r2SCAN+U predicts that the (010) facet of SrFe(PO4)F2 (space group P21/c) (outermost layer O, subsurface Sr, from the bulk band edges) has an electron affinity χ of 3.70 eV.
r²SCAN predicts that a neutral missing Ru atom in pyrochlore Ca2Ru2O7 (Ru-rich) has a formation energy E_f of 7.33 eV.